According to r2SCAN, Zr2Co3Pt (R-3m) has a heat of formation of -0.5 eV per atom.
At the r2SCAN level, the Mn-Ga compound MnGa5 (I4/mcm, tetragonal) shows a heat of formation of 0.0 eV per atom.
According to r2SCAN, C4Cs2N4Pt (Imma, orthorhombic) has a heat of formation of -0.3 eV per atom.
According to r2SCAN, the lithium gadolinium rhodium oxide LiGd2RhO6 (P2_1/c, monoclinic) has a heat of formation of -2.5 eV per atom.
According to r2SCAN, Pu2C3-type cerium sesquicarbide has a heat of formation of -0.4 eV per atom. In the lab, it shows a formation enthalpy of -42.2 kcal/mol (298 K).
At the r²SCAN+rVV10 level, CaSb2Te4 (R-3m) shows a heat of formation of -0.6 eV per atom.
According to r²SCAN+U, the iron plutonium fluoride FePuF6 (P-1, triclinic) has a heat of formation of -3.4 eV per atom.
At the r²SCAN+rVV10 level, C5H4O2S3 (P2_1/c, monoclinic) shows a heat of formation of -0.1 eV per atom.
At the r2SCAN level, the praseodymium bismuth oxide Pr3BiO6 (R-3, rhombohedral) shows a heat of formation of -3.0 eV per atom.
At the r2SCAN level, the Ca-Cu-Sn compound CaCuSn4 (Cmcm, orthorhombic) shows a heat of formation of -0.2 eV per atom.
At the r²SCAN+rVV10 level, Ag4Ba2Bi3Ge (P-4m2, tetragonal) shows a heat of formation of -0.4 eV per atom.
At the r2SCAN level, the Hf-Rh-Pd-Al compound Hf3RhPd2Al3 (P-62m, hexagonal) shows a heat of formation of -0.8 eV per atom.
According to r2SCAN, the Y-Pt-Cu compound Y6PtCu2 (Immm, orthorhombic) has a heat of formation of -0.4 eV per atom.
According to r2SCAN, the titanium molybdenum germanide TiMoGe (Pnma, orthorhombic) has a heat of formation of -0.5 eV per atom.
At the r2SCAN level, the hafnium nickel arsenide Hf4Ni3As8 (P-4m2, tetragonal) shows a heat of formation of -0.7 eV per atom.
At the r²SCAN+U+rVV10 level, the cobalt palladium oxide CoPd2O6 (P-31m, trigonal) shows a heat of formation of -0.6 eV per atom.